First-principles data

* TiRuW2N4 (titanium ruthenium tungsten nitride) (space group No. 25): DFT (PBEsol) lowest optical phonon at the zone centre (negative if imaginary) 24.65 cm⁻¹
* intermetallic Gd5In (space group No. 123): DFT (r2SCAN) (remark: doubtful: it relaxed to a cell whose proportions differ from the given one's by over 8%) lowest optical phonon at the zone centre (negative if imaginary) 52.53 cm⁻¹
* Na3TeF (space group No. 221), -2.4% biaxial strain in the (001) plane: hybrid DFT (HSE06) lowest optical phonon at the zone centre (negative if imaginary) 110.6 cm⁻¹
* AgHg2GaS4 (silver mercury gallium sulfide) (space group No. 121): BLYP lowest optical phonon at the zone centre (negative if imaginary) 24.93 cm⁻¹